Computed values

Compound & Case & Theory & Remark & Result \\
\hline
polar o-phase (Pca21) Hf$_{0.5}$Zr$_{0.5}$O$_{2}$ (111) film with 5 layers of metal ions and vacuum on both sides & polar c axis, alternating Hf/Zr planes, 4 × (O → 2 F) per 45 Å² surface cell on each side & one-shot HSE06 on r2SCAN+rVV10 orbitals and geometries & not checked against measurements; the k-mesh can miss a band edge & electron affinity (from the bulk band edge, polarization's positive face) 3.63 eV; electron affinity (from the bulk band edge, polarization's negative face) 4.32 eV \\
vacuum-separated HfO$_{2}$ (010) slab containing 6 cation planes and constructed from the antipolar orthorhombic structure (space group Pbca) & indexed with a = 10.0 Å, b = 5.2 Å, c = 5.0 Å, clean slab biaxially strained by +3% & r2SCAN+rVV10 & not checked against measurements; the k-mesh can miss a band edge & electron affinity (from the bulk band edge, mean of both faces) 3.80 eV \\
free-standing (001) slab of tetragonal (P42/nmc) ZrO$_{2}$ with 6 cation layers & indexed with a = 3.6 Å, b = 3.6 Å, c = 5.2 Å, clean slab biaxially strained by -3% & one-shot HSE06 on r2SCAN+rVV10 orbitals and geometries & not checked against measurements; the k-mesh can miss a band edge & electron affinity (from the bulk band edge, mean of both faces) 2.83 eV \\